We ran r2SCAN on O vacancy near the amorphous Al2O3/amorphous InGa3Zn2O8 interface (site with 1 Al, 1 Ga and 1 Zn neighbors in amorphous InGa3Zn2O8, 0.3 Å away from interface 1, electron chemical potential at the a-InGa3Zn2O8 VBM, with respect to O2 molecules) (remark: one site in one model; not checked against measurements) and found that its defect formation energy in charge state 0 is 3.45 eV.
We ran HSE06 ΔSCF on r²SCAN geometries on the nearest metal to an H on metal at an O vacancy holding two H (charge +2) in a-Ga2O3 (remark: not checked against measurements; a learned potential made the glass) and found that its Ga 2p XPS BE shift variability between sites where the probed atom is Ga (1 SD, n = 4) is 0.29 eV.
When a vacuum-separated ZrO2 (-111) slab containing 6 cation layers and constructed from the monoclinic structure (space group P21/c) (adsorbate-free, 2 La substituted for Zr and 1 O removed per 44 Å² cell, La at surface cation sites) is calculated with r²SCAN on r²SCAN+rVV10 geometries (remark: the same calculation in r2SCAN+rVV10 missed its lab check), the segregation energy, E(La at site) − E(La at slab centre) is -1.409 eV per La.
When a Zn atom (bonded to 4 O; 1.91 Å from the defect) at an O vacancy holding one H (charge +1; as H on metal; the missing O was bonded to 4 Zn; nearest metals Zn at 1.9 Å, Zn at 2.0 Å, Zn at 2.0 Å, Zn at 2.8 Å and Zn at 3.1 Å) in amorphous In-Zn mixed oxide with a molar In-to-Zn ratio of 1:5 is calculated with r2SCAN (remark: such values missed their lab check; a learned potential made the glass; the sign means little, as η is near 1), the zinc-67 quadrupolar coupling C_Q is 15.4 MHz and the EFG asymmetry parameter η is 0.94.
When the gas-phase dissociative electron attachment e⁻ + TeH(NHMe) → TeH⁻ + NHMe is calculated with B2GP-PLYP-D3(BJ)//ωB97X-D3(BJ) (remark: not checked against measurements), the reaction threshold energy from thermochemistry at 0 K is -0.08 eV.
We ran HSE06 on interstitial H near the Si0.5Ge0.5/Si(001) interface, with the Si0.5Ge0.5 pseudomorphic (7.4 Å into Si0.5Ge0.5 from interface 1, bonded to 1 Ge + 1 Si at charge +1 and to 1 Si at charge -1) (remark: one site in one model; a metastable level; this method missed its lab check) and found that its +1/0 CTL relative to the Si0.5Ge0.5 VBM is 0.52 eV, its distance below the Si0.5Ge0.5 CBM of the Fermi level at which charge states +1 and 0 have equal formation energy is 0.21 eV, its trap energy ET − EV for the +1/0 transition, referenced to the Si valence band is 1.03 eV and its (+1/0) charge transition level below the CBM of Si is 0.09 eV.
When Si3Ge (P-4m2) with In on 12.5% of the Ge sites (1.5×10²¹ cm⁻³) (ordered alloy, periodic array of neutral dopants, at the undoped r2SCAN lattice, no spin-orbit coupling) is calculated with TASK on r²SCAN geometries (remark: not checked against measurements), the Fermi level penetration into the valence band (rigid bands of the pure host, same hole density) is 0.479 eV and the Fermi-level density of states N(EF) for the same number of holes in rigid host bands is 5.3e+21 per eV per cm³.
We ran r2SCAN on an O atom (bonded to 1 In, 1 Ga and 2 Zn; 3.58 Å from the defect) at interstitial H (charge -1; as a hydroxyl; nearest metals In at 2.4 Å, In at 2.6 Å, In at 2.6 Å, Ga at 2.7 Å and In at 3.0 Å) in amorphous In-Ga-Zn oxide (In:Ga:Zn = 5:1:3) (remark: such values missed their lab check; a learned potential made the glass; the structure isn't a minimum in HSE06; it may ionize in a larger cell; metals trap two of the electrons, and in HSE06 such forms are almost never as stable as charge +1) and found that its oxygen-17 quadrupolar coupling C_Q is 2.21 MHz and its EFG asymmetry parameter η is 0.89.
We ran rev-vdW-DF2 on CH2CHCH2/Mo(321) (lateral cell area: 1.11 nm²) and found that its eΦ at an adsorbate coverage of 6.3 per nm² is 3.75 eV, its mean net charge per adsorbate from Bader analysis, coverage 6.3 per nm² is -0.74 e, its eΦ at an adsorbate coverage of 7.2 per nm² is 3.75 eV and its mean net charge per adsorbate from Bader analysis, coverage 7.2 per nm² is -0.66 e.
We ran rev-vdW-DF2//r²SCAN+rVV10 on the reaction O-H* + MoO2Br2 → O-MoO2Br* + HBr on amorphous SiO2 surface bearing 4.1 OH groups per nm² (slab cell with a surface area of 1.45 nm²) (remark: r2SCAN+rVV10 missed its lab check on barriers; one patch of a glass that a learned potential made; the slab has a lower form) and found that its activation energy Ea referenced to the adsorbed state is 0.97 eV and its energy of the transition state with respect to the separated reactants is 0.15 eV.
When a Ca substitutional on C (Ca_C) in 3C-silicon carbide (defect charge +3, spin moment 1 μB, off-site Ca configuration, n_def = 1×10²⁰ cm⁻³, scattering by free carriers excluded) is calculated with r²SCAN + T-matrix and Boltzmann transport (remark: this method missed its lab check on dopants that give free carriers; the defect's scattering is probably a little low; leaves out scattering by the defect's spin or reorientation), the mean phonon-defect scattering rate at 2 THz (force-constant perturbation only) is 0.63 ns⁻¹, the mean phonon-defect scattering rate at 3 THz (force-constant perturbation only) is 6.2 ns⁻¹, the mean phonon-defect scattering rate at 4 THz (force-constant perturbation only) is 190 ns⁻¹, the mean phonon-defect scattering rate at 6 THz (force-constant perturbation only) is 130 ns⁻¹, the mean phonon-defect scattering rate at 8 THz (force-constant perturbation only) is 210 ns⁻¹ and the mean phonon-defect scattering rate at 12 THz (force-constant perturbation only) is 180 ns⁻¹.
We ran scalar-relativistic Hartree-Fock on an isolated neutral Na–Xe atom pair (lowest-energy electronic solution found, classical scattering integral over the repulsive part of the pair potential, energy as ECM) (remark: not checked against measurements) and found that its diffusion cross-section Q⁽¹⁾ at E = 100 eV is 3.96 Å², its diffusion cross-section Q⁽¹⁾ at E = 300 eV is 2.29 Å² and its diffusion cross-section Q⁽¹⁾ at E = 1000 eV is 1.14 Å².
We ran RPBE//rev-vdW-DF2 on SiCl adsorbed on Ru(0001) precovered with 15.7 Si per nm² (1.02 nm² cell) (remark: the same calculation in rev-vdW-DF2 missed its lab check on clean surfaces; the layer is metastable) and found that its ΔE_form with SiH4, HCl and H2 gases as the energy reference is -1.25 eV and its adsorption energy penalty vs. the clean surface (positive = weaker binding) is 0.85 eV.
When the reaction MoCl5 → MoCl4* + Cl* at a full inhibitor layer of 1,3-dimethylimidazol-2-ylidene (bound by IMe → C5H7N2* + ½ H2; 3.4 per nm²) on bare W(110) (1.48 nm² cell) is calculated with optB88-vdW//r²SCAN+rVV10 (remark: not checked against measurements; the inhibitors move aside, over an unknown barrier), the E(adsorbed products) − E(separated reactants) is -2.98 eV.
When the gas-phase abstraction Ru(Me-amd)2(CO)2 + H → Ru(CH3NC(CH3)NCH2)(Me-amd)(CO)2 + H2 (Me-amd: N,N'-dimethylacetamidinate) is calculated with ωB97X-D3(BJ), the bond length r(C–H) (reactant 1, reacting bond) is 1.10 Å, the C–H Mayer bond order in the first reactant (reacting bond) is 0.96, the Hirshfeld stockholder charge of the first reactant's ruthenium atom is 0.42 e and the partial charge on the reacting carbon atom of the first reactant (Hirshfeld) is -0.07 e.
We ran ωB97M-V//ωB97X-D3(BJ) on the gas-phase dissociative ionization e⁻ + BCl2(acac) → BCl(acac)⁺ + Cl + 2 e⁻ (acac: acetylacetonato) (remark: not checked against measurements) and found that its reaction threshold energy from thermochemistry at 0 K is 9.48 eV.
When solid C8H18Si2 (SMILES C[Si](C)(C)C#C[Si](C)(C)C) (molecular crystal, space group P21/c, Z = 2 in the primitive cell) is calculated with r²SCAN+rVV10//rev-vdW-DF2 (remark: the same calculation in rev-vdW-DF2 missed its lab check on differences between like compounds), the static energy of sublimation ΔE_sub, phonons and molecular vibrations excluded is 78.8 kJ mol⁻¹ and the ΔH_sub(298 K) is 72.9 kJ mol⁻¹.
We ran RPBE on a Cl interstitial defect (Cl_i) in Ru2Al3 in I4/mmm (remark: not checked against measurements) and found that its formation energy relative to the most stable Cl site in the extreme Ru-rich limit, where a native defect has zero formation energy is 2.77 eV, its formation energy relative to the most stable Cl site in the extreme Al-rich limit, where a native defect has zero formation energy is 1.90 eV and its E_f − E_f,min for Cl sites at mid-range chemical potentials is 2.08 eV.
When the Sn-F pair (Sn_Ga–F_i) in InGaZnO4 (IGZO) in P2/m (Ga and Zn ordered in rows, charge +1, spin 1/2, about Cs symmetry, nucleus: O with 1 Ga at 1.90 Å and 2 Zn at 1.99 Å, 2.22 Å from the atom with the most spin) is calculated with r²SCAN on HSE06 geometries, the ¹⁷O nuclear quadrupole coupling e²Qq/h is -5.38 MHz and the site spin magnetisation (Voronoi-cell integration) is 0.424 electrons.
When Si3H8 surface species on a CoSi2(111) slab with silicon termination is calculated with detailed balance with unit sticking on r²SCAN+rVV10//rev-vdW-DF2 (remark: the same calculation in rev-vdW-DF2 missed its lab check on binding energies; an adsorbed state has a lower form, perhaps behind a barrier), the log10 k_des(200 °C) in s⁻¹ is 11.8, the log10 k_des(300 °C) in s⁻¹ is 12.6 and the log10 k_des(400 °C) in s⁻¹ is 13.0.
We ran r2SCAN on (Li, Sc)-codoped w-ZnO with Li on 8.33% and Sc on 8.33% of cation sites (zero stress, one Zn40Li4Sc4O48 special quasirandom structure (SQS), single-domain) (remark: the same calculation in r2SCAN+rVV10 missed its lab check) and found that its 33 component of the piezoelectric strain tensor d is 17.8 pm/V, its 31 component of the piezoelectric strain tensor d is -7.8 pm/V, its 15 component of the piezoelectric strain tensor d is -11.4 pm/V and its effective thin-film piezoelectric constant d33,f, clamped in plane, along c is 8.19 pm/V.
When the initial uptake of dicarbonyl(cyclopentadienyl)(ethyl)ruthenium after the inhibitor (dimethylamino)trimethylsilane (100 Pa; a full layer wherever it stays) on bare Ru(0001) versus methylated amorphous SiO2 (a model of SiOCH), with 2.8 Si-CH3 and 1.4 OH per nm² (precursor at 10 Pa) is calculated with transition-state theory on r²SCAN+rVV10 (no better than guessing on published processes) (remark: this method missed its lab check on sticking probabilities; first steps on ideal surfaces, not a film's selectivity; one patch of a glass that a learned potential made; the slab may have a lower form; this approach missed its lab check on selectivity; uptake on Ru(0001) is rough), the log10 of the uptake rate ratio of Ru(0001) to SiOCH at 150 °C is 13.6, the log10 of the uptake rate ratio of Ru(0001) to SiOCH at 250 °C is 10.1 and the log10 of the uptake rate ratio of Ru(0001) to SiOCH at 350 °C is 8.1.
We ran HSE06 on B on N's site in Ta3N5 in Cmcm (on the 4c site with 4 Ta neighbours at a mean 2.14 Å) (remark: an unsure finite-size correction) and found that its ZPL for capture of a valence-band hole (initial charge state +5) is 1.32 eV, its lattice relaxation energy for hole capture by the +5 charge state is 0.73 eV, its mean phonon energy of the q → q + 1 hole-capture transition with q = +5 is 54 meV, its Huang–Rhys factor S (lower bound, hole capture, q = +5) is 13.6, its classical nonradiative hole-trapping barrier (defect charge +5 before capture) is 0.12 eV and its free-to-bound emission peak (radiative hole capture, initial q = +5) is 0.58 eV.
We ran r2SCAN on a Cl interstitial defect (Cl_i) in RuSi (ruthenium monosilicide) in Pm-3m (most stable position, Cl coordination: 2 Si + 4 Ru) (remark: rough, from a coarse k-mesh) and found that its relaxation volume is 28.5 Å³.
When Pd2As in P-62m (at the r2SCAN equilibrium geometry) is calculated with PBEsol, the Fermi velocity averaged over the Fermi surface is 4.53 ×10⁵ m/s.
We ran r²SCAN with spin–orbit coupling + Boltzmann transport with a constant mean free path on Zr2Ni2Sn in P42/mnm (at the r2SCAN equilibrium geometry) (remark: the same calculation in r2SCAN missed its lab check; the mean Hall coefficient's sign depends on the scattering that is assumed) and found that its 295 K ordinary Hall coeff. (low field, B along a, − for electrons, + for holes) is -5.02 ×10⁻¹⁰ m³/C, its low-field ordinary RH (295 K, H ∥ c) is 8.36 ×10⁻¹⁰ m³/C and its ordinary Hall coefficient R0 in the weak-field limit at 295 K, averaged over directions (negative for electron-like carriers) is -0.563 ×10⁻¹⁰ m³/C.
We ran PBEsol (partly with r²SCAN force constants) + T-matrix on Zn on Al's site in zinc-blende AlAs in F-43m (charge -1) (remark: not checked against measurements; the defect's scattering is probably a little low; a weak resonance can come from the cell's size) and found that its resonance frequency for phonon scattering is 2.0 THz.
When tricarbonyl(2,3-dimethylbutadiene)ruthenium adsorbed on a full inhibitor layer of pyridine (bound by pyridine → C5H4N* + ½ H2; 4.7 per nm²), less one molecule per cell, on pristine Cu(111) (A = 1.48 nm², P = 10 Pa) is calculated with transition-state theory on r²SCAN+rVV10 (remark: not checked against measurements; with estimated vibrations), the log10 θ_mol,eq (fractional, non-reactive) at 250 °C is -6.5.
We ran ωB97M-V/SMD//B3LYP-D4 on the aqueous cleavage of the Hf-O bond of Hf(OH)3-OZr(OH)3 (a cluster model of doped or mixed HfO2) by OH⁻ (3 additional explicit water molecules, 1 M etchant, hydrolysis) (remark: this method missed its lab check; includes the metal's uptake of water; the metal may hold too few waters; forms with a further bridge, which can be much lower, were left out) and found that its free energy of the pre-reaction complex with respect to the isolated reactants at 25 °C is -110.7 kJ mol⁻¹, its relative Gibbs free energy of the Hf–O cleavage TS at 25 °C (separated reactants = 0) is -57.7 kJ mol⁻¹ and its Gibbs energy ΔG of the post-reactive complex relative to the reactants at infinite separation (25 °C) is -84.3 kJ mol⁻¹.
We ran ωB97M-V//ωB97X-D3(BJ) on gaseous Ti(C5Me5)(OMe)⁻ (doublet, anion of: methoxo(pentamethylcyclopentadienyl)titanium) (remark: a ground state's spin is unsure; more diffuse functions might bind the anion more) and found that its Eel(quartet) − Eel(doublet) is 0.23 eV.
We ran r²SCAN-D4//ωB97X-D3(BJ) on the gas-phase dissociation In(vinyl)3 → In(vinyl)2 + C2H3 (remark: not checked against measurements) and found that its dissociation energy at 0 K is 2.78 eV.
When an H atom (of a hydroxyl; nearest O at 0.990 and 1.61 Å; its O has Zn at 2.01 Å (which has 4 O), In at 2.17 Å (5 O), Zn at 2.32 Å (5 O)) at interstitial H (charge +1; as a hydroxyl; nearest metals Zn at 2.4 Å, Zn at 2.4 Å, In at 2.5 Å, Zn at 2.8 Å and In at 2.9 Å) in In-Ga-Zn oxide (amorphous, 5:1:6 metal atomic ratio) is calculated with r2SCAN (remark: such values missed their lab check, which had only other elements; a learned potential made the glass), the NQCC C_Q for ²H is 0.213 MHz and the EFG asymmetry parameter η is 0.07.